First-principles data

Calculations on Mg6MnVO8 [Fm-3m] with r2SCAN+U yield a G of 117 GPa and an elastic modulus (E) of 285 GPa.

Calculations on LaBiO2S [I4mm] with r2SCAN+rVV10 yield a magnetic moment of 0.0 μ_B/atom.